We ran DFT (PBEsol) on Ag1 Cu2 P1 S4 in Pmn2_1, No. 31 ((001) plane strained biaxially by +1.6%) and found that its volume is 18.3 Å³ per atom.
We ran DFT-LDA on Al1 In2 N4 Sc1 in R-3m, No. 166 and found that its volume is 11.0 Å³ per atom.